We ran rev-vdW-DF2 on subsurface interstitial C under the W(110) surface (1.8 C atoms/nm², most stable site 2.15 to 4.3 Å deep) and found that its largest displacement of a host atom is 0.49 Å and its strain energy of the host lattice is 1.84 eV.
When subsurface interstitial H under the Cu(110) surface (1.8 H atoms/nm², most stable site up to 2.15 Å deep) is calculated with rev-vdW-DF2, the largest displacement of a host atom is 0.09 Å and the strain energy of the host lattice is 0.07 eV.
We ran rev-vdW-DF2 on the C adatom on the mixed Al/Rh-terminated RhAl(110) surface (C at 1.3 at./nm², strongest binding site) and found that its largest displacement of a host atom is 0.13 Å and its strain energy of the host lattice is 0.38 eV.
When atomic Cl on the stepped Mo(321) surface (1.8 Cl atoms/nm², most stable site) is calculated with rev-vdW-DF2, the largest displacement of a host atom is 0.11 Å and the strain energy of the host lattice is 0.11 eV.
When the TS geometry for migration of atomic oxygen into the Mo$_{3}$Si(110) surface terminated by Si (O coverage 1.5 atoms/nm², between the most stable surface site and the most stable subsurface site up to 2.15 Å deep) is calculated with rev-vdW-DF2, the largest displacement of a host atom is 0.48 Å and the strain energy of the host lattice is 1.89 eV.
When an interstitial C atom in the subsurface layers of the Al/Ni-terminated NiAl(110) slab (1.4 C/nm², most stable site at depth ≤ 2.15 Å) is calculated with rev-vdW-DF2, the largest displacement of a host atom is 0.77 Å and the strain energy of the host lattice is 1.11 eV.
We ran rev-vdW-DF2 on atomic N on the Al-terminated θ-CuAl2(001) surface (adsorbate density 9.6 N nm⁻² (7/cell), lowest-energy position of the weakest-bound atom, remaining adsorbates on the surface) (remark: the layer reconstructs the surface, and other reconstructions may be lower; metastable, as a structure with another adatom moved lies lower) and found that its largest displacement of a host atom (in the cell, from all its N atoms together) is 1.20 Å and its strain energy of the host lattice (in the cell, from all its N atoms together) is 3.83 eV.
When subsurface interstitial C under the Ir(100) surface (1.7 C atoms/nm², most stable site 2.15 to 4.3 Å deep) is calculated with rev-vdW-DF2 (remark: the real surface reconstructs, unlike this one), the largest displacement of a host atom is 0.20 Å and the strain energy of the host lattice is 0.85 eV.
We ran rev-vdW-DF2 on an adsorbed Si atom on the Pd(100) surface (Si at 1.6 at./nm², strongest binding site) and found that its largest displacement of a host atom is 0.21 Å and its strain energy of the host lattice is 0.33 eV.
We ran rev-vdW-DF2 on subsurface oxygen occupying an interstitial position in Rh(111) (weakest-bound O at 10.6 atoms/nm² (6/cell), most stable subsurface site at depth ≤ 2.15 Å, others still adsorbed) and found that its largest displacement of a host atom (in the cell, from all its O atoms together) is 0.72 Å and its strain energy of the host lattice (in the cell, from all its O atoms together) is 2.59 eV.
When the TS geometry for migration of atomic oxygen into the RuAl(100) surface terminated by Al (O coverage 1.4 atoms/nm², between the most stable surface site and the most stable subsurface site up to 2.15 Å deep) is calculated with rev-vdW-DF2, the largest displacement of a host atom is 1.44 Å and the strain energy of the host lattice is 2.53 eV.
We ran rev-vdW-DF2 on subsurface oxygen occupying an interstitial position in Ru(0001) (least strongly bound atom of the O adlayer (5.2 nm⁻², 3 per cell), lowest-energy site at a depth of 2.15 to 4.3 Å, other adatoms remaining on the surface) and found that its largest displacement of a host atom (in the cell, from all its O atoms together) is 0.45 Å and its strain energy of the host lattice (in the cell, from all its O atoms together) is 2.47 eV.
When subsurface oxygen occupying an interstitial position in Si-terminated tetragonal WSi$_{2}$(112) (weakest-bound O at 4.8 atoms/nm² (4/cell), most stable subsurface site at depth ≤ 2.15 Å, others still adsorbed) is calculated with rev-vdW-DF2, the largest displacement of a host atom (in the cell, from all its O atoms together) is 0.77 Å and the strain energy of the host lattice (in the cell, from all its O atoms together) is 1.73 eV.
We ran rev-vdW-DF2 on the transition state for diffusion of F into the Si-terminated C54-TiSi2(111) surface (axes a < b < c, the most weakly bound atom of an adsorbed layer of 4.4 F atoms/nm² (3 per cell), with the others left on the surface, between its most stable site up to 2.15 Å deep and that 2.15 to 4.3 Å deep) (remark: the clean surface is partly reconstructed) and found that its largest displacement of a host atom (in the cell, from all its F atoms together) is 0.62 Å and its strain energy of the host lattice (in the cell, from all its F atoms together) is 1.92 eV.
We ran rev-vdW-DF2 on an adsorbed B atom on the Pt(111) surface (B at 2.1 at./nm², strongest binding site) and found that its largest displacement of a host atom is 0.13 Å and its strain energy of the host lattice is 0.19 eV.
When subsurface interstitial S under the Si-terminated tetragonal MoSi2(112) surface (1.2 S atoms/nm², most stable site up to 2.15 Å deep) is calculated with rev-vdW-DF2 (remark: metastable, as a structure with a displaced host atom lies over 1 eV lower), the largest displacement of a host atom is 1.07 Å and the strain energy of the host lattice is 4.51 eV.
When atomic oxygen adsorbed on the silicon-terminated (111) surface of CoSi$_{2}$ (adsorbate density 4.0 O nm⁻² (2/cell), lowest-energy position of the weakest-bound atom, remaining adsorbates on the surface) is calculated with rev-vdW-DF2, the largest displacement of a host atom (in the cell, from all its O atoms together) is 0.72 Å and the strain energy of the host lattice (in the cell, from all its O atoms together) is 1.21 eV.
When an interstitial O atom in the subsurface layers of the Ni/Si-terminated NiSi(111) slab (axes b < a < c, 1.3 O atoms/nm², most stable site 2.15 to 4.3 Å deep) is calculated with rev-vdW-DF2, the largest displacement of a host atom is 0.62 Å and the strain energy of the host lattice is 1.46 eV.
When atomic Si on the Ta(110) surface (1.6 Si atoms/nm², most stable site) is calculated with rev-vdW-DF2, the largest displacement of a host atom is 0.19 Å and the strain energy of the host lattice is 0.26 eV.
We ran rev-vdW-DF2 on subsurface interstitial O under the Al-terminated Al3Ti(110) surface (the most weakly bound atom of an adsorbed layer of 10.0 O atoms/nm² (7 per cell), with the others left on the surface, most stable site up to 2.15 Å deep) (remark: the layer reconstructs the surface, and other reconstructions may be lower; metastable, as a structure with another adatom moved lies lower) and found that its largest displacement of a host atom (in the cell, from all its O atoms together) is 0.84 Å and its strain energy of the host lattice (in the cell, from all its O atoms together) is 1.94 eV.
We ran rev-vdW-DF2 on atomic nitrogen adsorbed on the silicon-terminated (011) surface of IrSi (axes b < a < c, 1.3 N atoms/nm², most stable site) and found that its largest displacement of a host atom is 0.55 Å and its strain energy of the host lattice is 0.66 eV.
We ran rev-vdW-DF2 on atomic H on the Co/Si-terminated CoSi(100) surface (1.3 H atoms/nm², most stable site) and found that its largest displacement of a host atom is 0.08 Å and its strain energy of the host lattice is 0.03 eV.
We ran rev-vdW-DF2 on interstitial H in the subsurface of Al-terminated Al$_{3}$Ta(110) (least strongly bound atom of the H adlayer (10.0 nm⁻², 7 per cell), lowest-energy site at a depth of 2.15 to 5 Å, other adatoms remaining on the surface) and found that its largest displacement of a host atom (in the cell, from all its H atoms together) is 0.20 Å and its strain energy of the host lattice (in the cell, from all its H atoms together) is 0.53 eV.
We ran rev-vdW-DF2 on subsurface interstitial H under the Al/Sc-terminated Al3Sc(111) surface (1.1 H atoms/nm², most stable site up to 2.15 Å deep) and found that its largest displacement of a host atom is 0.31 Å and its strain energy of the host lattice is 0.20 eV.